Simulation summary

According to r²SCAN+D3(BJ), a 2D slab of AsSe2 in No. 5 (2L) has a cleavage energy of 0.33 J/m2.

According to TASK, the Ca5S4Se(010) surface in No. 12 (slab thickness = 8.0 Å) has a calculated smallest direct gap of 3.611 eV.